- TaCr2Co5 (#65): PBEsol incompressibility 269 GPa
- AuCdAlTe3 (#8): PET-MAD-S 1.6 (machine-learned potential) incompressibility 46 GPa
- CaAgTeI (#166): PET-MAD-S 1.6+D3(BJ) (machine-learned potential) incompressibility 24 GPa
- ReNi4 (I4/m): SevenNet-0 (machine-learned potential) incompressibility 246 GPa